First-principles data

crystal	space group	system	theory	elastic Debye temperature [K]
MnZn3Te2Se2	#35	fixed MnNi3Te2Se2 cell	r²SCAN	283.1